HSE06 ΔSCF on r²SCAN+rVV10 geometries predicts that a C atom (in C11H24N3Zr; bonded to 3 H and N; one of 6 alike) of reacted ZrCp(NMe2)3 (turned into C11H24N3Zr (with H from the slab, on O)) on amorphous Al2O3 with 7.2 OH groups/nm² (coverage 0.45 per nm²) (remark: not checked against measurements; one small patch, and a learned potential made the glass; the surface is metastable, as it has a lower form; other products may be lower) has a C 1s core-level shift relative to C bonded to 3 H and N in gas-phase ZrCp(NMe2)3 of 0.06 eV.
HSE06 ΔSCF on r²SCAN+rVV10 geometries predicts that a C atom (bonded to H, 2 C and Hf; C-C 1.46 Å, C-Hf 2.42 Å) of intact adsorbed HfCp2Cl2 on hydroxylated monoclinic ZrO2(-111), with 4.5 bridging OH per nm² (coverage 0.75 per nm²) (remark: not checked against measurements; partly dissociated, with a bond stretched by over 18%; at best metastable, as a reacted form is lower; a bond of the surface opens) has a core-level C 1s binding-energy shift (relative to C bonded to H, 2 C and Hf in gaseous HfCp2Cl2) of -2.45 eV.
PBEsol ΔSCF on r²SCAN+rVV10 geometries gives a C atom (in C9H17N2Zr; bonded to 3 H and N; one of 4 alike) of the adsorbed product of the step Ge-H* + ZrCp(NMe2)3 → Ge-Zr(C5H5)(NMe2)2* + HNMe2 on Ge(100)-(2×1):H with H–Ge–Ge–H dimers (coverage 0.78 per nm²) (remark: not checked against measurements; the product may have lower forms) a C 1s core-level shift relative to C bonded to 3 H and N in gas-phase ZrCp(NMe2)3 of -0.36 eV.
r²SCAN ΔSCF on r²SCAN+rVV10 geometries gives a C atom (bonded to H, 2 C and Hf; one of 5 alike) of intact adsorbed HfCp(NMe2)3 on hydroxylated (-111) surface of monoclinic HfO2 with 2.3 terminal and 2.3 bridging OH groups per nm² (coverage 0.76 per nm²) (remark: not checked against measurements) a shift in carbon 1s binding energy from that of carbon bonded to H, 2 C and Hf in gaseous cyclopentadienyltris(dimethylamido)hafnium of 0.04 eV.
HSE06 ΔSCF on r²SCAN+rVV10 geometries predicts that a C atom (in C8H17N2Ni; bonded to 2 N and C) of the adsorbed product of the step O-H* + Ni(iPr-amd)2 → O-Ni(iPr-amd)* + HiPr-amd (iPr-amd = N,N'-diisopropylacetamidinato) on α-cristobalite SiO2(101) with 4.9 Q³ silanols/nm² (coverage 0.61 per nm²) (remark: not checked against measurements; the product may have lower forms; less sure, as electrons probably drifted into a level that the hole pulls down) has a C 1s chemical shift referenced to the carbon atom bonded to 4 H in the free CH4 molecule of 1.84 eV.
r²SCAN ΔSCF predicts that vanadium (V, which isn't a vacancy) on Si's site next to interstitial F in 4H-SiC (P63mc) (4H polytype, charge 0, on the Si site with 4 C at 1.89 to 1.90 Å, atom: C with 3 Si at 1.86 to 1.93 Å, 1 V at 1.97 Å and 1 F at 2.28 Å, 2.0 Å from the defect) (remark: such values missed their lab check) has a C 1s core-level shift relative to the same site in the perfect crystal of -0.06 eV, a C 1s binding energy minus its site-averaged value in the defect-free lattice of -0.08 eV, an initial-state contribution to the C 1s core-level shift relative to the same site in the perfect crystal of 0.31 eV and a core-hole screening component of the carbon 1s XPS chemical shift vs. the same crystallographic site in the defect-free crystal of -0.37 eV.
PBEsol ΔSCF on r²SCAN+rVV10 geometries predicts that a C atom (in CO; bonded to O, and to 3 Mo of the surface) of the adsorbed product of the step CCTBA → CO* + C11H10Co2O5* (CCTBA dissociates at its Co-C bond) on clean Mo(110) (coverage 0.89 per nm²) (remark: not checked against measurements; the product may have lower forms) has a core-level C 1s binding-energy shift (relative to C bonded to O and Co in gaseous CCTBA, a mean over 6 such atoms, after adding the adsorbate-free surface's work function) of -3.74 eV.
r²SCAN ΔSCF on r²SCAN+rVV10 geometries gives a C atom (in CH3; bonded to 3 H, and to Zn of the surface) of reacted InMe3 (split into C2H6In (on F and O) and CH3 (on Zn)) on fluorinated wurtzite-phase ZnO(10-10) carrying 11.9 F/nm² (coverage 0.75 per nm²) (remark: not checked against measurements; the surface is metastable, as it has a lower form; other products may be lower) a C 1s core-level shift relative to C bonded to 3 H and In in gas-phase InMe3 of 0.54 eV, an initial-state part of the C 1s shift relative to C bonded to 3 H and In in gaseous InMe3 of 1.44 eV and a final-state effect in the C 1s core-level binding energy shift with respect to C coordinated to 3 H and In in gas-phase TMIn of -0.90 eV.
r²SCAN ΔSCF on r²SCAN+rVV10 geometries gives a C atom (bonded to H, 2 C and Ru; one of 4 alike) of intact adsorbed Ru(EtCp)2 on bare (010) surface of NiSi (space group Pnma, b < a and b < c) (coverage 0.44 per nm²) (remark: not checked against measurements; the thin slab distorts; the surface is metastable, as it has a lower form; partly dissociated, with a bond stretched by over 18%) a core-level C 1s binding-energy shift (relative to C bonded to H, 2 C and Ru in gaseous Ru(EtCp)2, a mean over 4 such atoms, after adding the adsorbate-free surface's work function) of -0.40 eV, an initial-state part of the C 1s shift (relative to C bonded to H, 2 C and Ru in gaseous Ru(EtCp)2, a mean over 4 such atoms, after adding the adsorbate-free surface's work function) of 1.66 eV and a final-state (screening) part of the C 1s shift (relative to C bonded to H, 2 C and Ru in gaseous Ru(EtCp)2, a mean over 4 such atoms, after adding the adsorbate-free surface's work function) of -2.06 eV.
PBEsol ΔSCF on r²SCAN+rVV10 geometries predicts that a C atom (bonded to 2 H, C and Ga; one of 3 alike) of intact adsorbed GaEt3 on β-Si3N4(0001) with 6.0 OH and 6.0 NH per nm² (coverage 0.67 per nm²) (remark: not checked against measurements; the surface is metastable, as it has a lower form) has a ΔBE(C 1s) relative to C bonded to 2 H, C and Ga in gaseous GaEt3 of -0.90 eV.
r²SCAN ΔSCF on r²SCAN+rVV10 geometries gives a C atom (bonded to H, 2 C and Co; C-C 1.42 to 1.43 Å, C-Co 2.09 Å; one of 5 alike) of intact adsorbed CoCp2 on clean Ru(0001) (coverage 0.99 per nm²) (remark: not checked against measurements; may be in another magnetic state; a charge-transfer final state, so the main line may lie higher) a C 1s BE shift from C with 4 bonded H neighbors in CH4 vapor (WF of the adsorbate-free surface added) of -1.60 eV and a final-state (FS) term of the C 1s CLS (ref. C bound to 4 H in CH4 gas, adsorbate-free surface WF added) of -4.67 eV.
r²SCAN ΔSCF on r²SCAN+rVV10 geometries predicts that a C atom (in C6H18HfN3; bonded to 3 H and N; one of 6 alike) of the adsorbed product of the step N-H* + Hf(NMe2)4 → N-Hf(NMe2)3* + HNMe2 on AlN(10-10), with one NH2 on each top Al and one H on each top N (coverage 1.08 per nm²) (remark: not checked against measurements; the product may have lower forms) has a core-level shift of C 1s, referenced to C bonded to 3 H and N in isolated Hf(NMe2)4, mean of 8 such atoms of -1.47 eV, an initial-state effect on the C 1s CLBE shift, referenced to C bonded to 3 H and N in Hf(NMe2)4 vapor, mean over 8 such atoms of -0.56 eV and a final-state relaxation contribution to the C 1s BE shift with respect to C bonded to 3 H and N in the gas-phase tetrakis(dimethylamido)hafnium molecule, averaged over 8 such atoms of -0.91 eV.
PBEsol ΔSCF on r²SCAN+rVV10 geometries predicts that a C atom (bonded to H, 2 C and Ru, and to Cu of the surface; one of 2 alike) of intact adsorbed Ru(EtCp)2 on Cu2O(111) (clean surface) (coverage 0.81 per nm²) (remark: not checked against measurements; another termination may be more stable; the surface is metastable, as it has a lower form) has a core-level C 1s binding-energy shift (relative to C bonded to H, 2 C and Ru in gaseous Ru(EtCp)2, a mean over 2 such atoms) of 0.29 eV.
PBEsol ΔSCF on r²SCAN geometries gives a complex of B-site C and B-site Mg (CB–MgB) in c-BN (charge 0, atom: C with 4 N at 1.43 to 1.53 Å, part of the defect) (remark: such values missed their lab check) a C 1s BE shift referenced to the carbon-on-nitrogen defect with charge -1 of 8.66 eV.
r²SCAN ΔSCF on HSE06 geometries gives a C atom (bonded to 1 H at 1.09 Å, 1 C at 1.68 Å and 2 Si at 1.86 Å; 0.5 Å from the defect's centre; 0.1 Å into the amorphous SiO2 from the interface at the Si face (0001) of 4H-SiC) at a C dangling bond (backed by three Si, a C adatom over a second-layer C) with added H (charge +2; 0.5 Å into the amorphous SiO2 from the interface at the Si face (0001) of 4H-SiC) in a stack of 4H-SiC/SiO2 heterostructure formed on the polar faces (model no. 2) (remark: atoms' shifts narrowly missed their lab check; one small model of the interface; the defect has rebonded away from its first site) an E_B(C 1s, with defect) − E_B(C 1s, same atom without defect) of 2.34 eV.
HSE06 ΔSCF on r²SCAN+rVV10 geometries predicts that a C atom (bonded to 3 H and Pt; C-Pt 2.12 Å; one of 2 alike) of intact adsorbed Pt(MeCp)Me3 on clean Si(100)-p(2×2) with buckled dimers (coverage 0.85 per nm²) (remark: not checked against measurements; partly dissociated, with a bond stretched by over 18%; at best metastable, as a reacted form is lower) has a core-level C 1s binding-energy shift (relative to C bonded to 3 H and Pt in gaseous Pt(MeCp)Me3) of -1.23 eV.